monoclinic Sn4PtS9Se (space group Cm), 2D sheet, 1L by r2SCAN+D3(BJ)+SOC → computed minimum direct band gap 1.864 eV
tetragonal In2GeTe (1 1 0) surface (space group I-42d), thickness t = 4.5 Å by DFT-LDA → computed minimum direct band gap 1.291 eV